Computed values

When the surface reaction H2O(ads) → OH(ads) + H(ads) on Ir(111) precovered with 1.9 ethylcyclopentadienyl groups per nm² (1.61 nm² cell) is calculated with optB88-vdW//rev-vdW-DF2 (remark: the same calculation in rev-vdW-DF2 missed its lab check on clean surfaces' barriers), the ETS − EIS, with the adsorbed reactant as initial state is 0.76 eV, the activation energy of the reverse reaction from the separately adsorbed products is 0.48 eV and the transition-state energy relative to the gas-phase reactant is 0.22 eV. We ran optB88-vdW//rev-vdW-DF2 on Si2Cl6(ads) → 2 SiCl3(ads) on CoSi2(110) with Co/Si termination (remark: the same calculation in rev-vdW-DF2 missed its lab check; DFT didn't follow the whole path) and found that its ETS − EIS, with the adsorbed reactant as initial state is 0.42 eV and its transition-state energy relative to the gas-phase reactant is -0.33 eV. We ran r2SCAN+rVV10//rev-vdW-DF2 on the reaction HCHO* → CH2* + O* on Mo(110) precovered with 1.7 C6H6 per nm² (1.75 nm² cell) (remark: the same calculation in rev-vdW-DF2 missed its lab check on clean surfaces' barriers) and found that its ETS − EIS, with the adsorbed reactant as initial state is 0.49 eV and its activation energy of the reverse reaction from the separately adsorbed products is 2.23 eV. When the surface reaction HCOOH(ads) → CHOH(ads) + O(ads) on Rh(111) precovered with 1.9 ethylcyclopentadienyl groups per nm² (1.57 nm² cell) is calculated with rev-vdW-DF2 (remark: this method missed its lab check on clean surfaces' barriers), the ETS − EIS, with the adsorbed reactant as initial state is 0.86 eV and the activation energy of the reverse reaction from the separately adsorbed products is 0.66 eV. When the reaction CH3CH2OH* → CH3CHOH* + H* on Ru(0001) precovered with 1.3 DMBD per nm² (1.59 nm² cell, dmbd: 2,3-dimethylbutadiene) is calculated with RPBE//rev-vdW-DF2 (remark: the reactant is unbound in this method, so this means little), the ETS − EIS, with the adsorbed reactant as initial state is 0.91 eV. When the reaction Hf(N(CH3)2)2(NH3)* → Hf(HN(CH3)2)(N(CH3)2)(NH2)* on Hf/N-terminated HfN(100) is calculated with RPBE//rev-vdW-DF2 (remark: further bonds break past the saddle), the ETS − EIS, with the adsorbed reactant as initial state is 1.01 eV. We ran optB88-vdW//rev-vdW-DF2 on the reaction Ni(Me-amd)2* → Ni(CH3NC(CH3)NCH2)(Me-amd)* + H* on Al/Ni-terminated NiAl(110) precovered with 12.2 Al per nm² (1.64 nm² cell, Me-amd: N,N'-dimethylacetamidinate) (remark: the same calculation in rev-vdW-DF2 missed its lab check on clean surfaces' barriers; the surface itself rearranges; an adsorbed state may be short-lived) and found that its ETS − EIS, with the adsorbed reactant as initial state is 1.79 eV. When the reaction AlH2(acac)* → AlH2* + acac* on Al/Cu-terminated θ-CuAl2(101) (acac: acetylacetonate) is calculated with optB88-vdW//rev-vdW-DF2 (remark: the same calculation in rev-vdW-DF2 missed its lab check; DFT didn't follow the whole path), the ETS − EIS, with the adsorbed reactant as initial state is 1.04 eV and the transition-state energy relative to the gas-phase reactant is -0.60 eV.